{"compound": "beta-silicon carbide", "system": "+2% uniaxial strain along [001], other dimensions held", "method": "PBE", "energy relative to the unstrained cell [meV/atom]": 4.866, "uniaxial stress, positive in tension [GPa]": 7.548}
{"compound": "TiVO₄", "space_group": "I-4m2", "method": "r2SCAN", "density of states within about 0.2 eV of the Fermi level [states/eV per atom]": 0.549, "spin polarisation near the Fermi level [%]": 99.99, "largest spin moment on one atom [μB]": 0.860}